DFT results

- intermetallic Rh2ZnAl in Fm-3m, no. 225, +2% uniaxial deformation along [001], cell otherwise fixed: HISS lowest zone-center optical phonon frequency (negative if imaginary) 202.8 cm⁻¹
- cesium palladium hydride (Cs2PdH6) in Fm-3m, no. 225, pressure: 3 GPa: DFT (PBEsol) volume per atom 16.6 Å³/atom